Simulation summary

MgAl2GeO6 (100) in C2/c, 7.9 Å thick by HISS -> calculated minimum direct band gap 5.861 eV
Mg2TaN3 in C2/m by WC -> calculated minimum direct band gap 1.476 eV
ordered GeS0.4Se0.4Te0.2 (010) in Cm, 3.9 Å thick by HISS+SOC -> calculated minimum direct band gap 1.720 eV
ScPbIO6 (11-20) in P312, 10.7 Å thick by HSEsol -> calculated minimum direct band gap 3.445 eV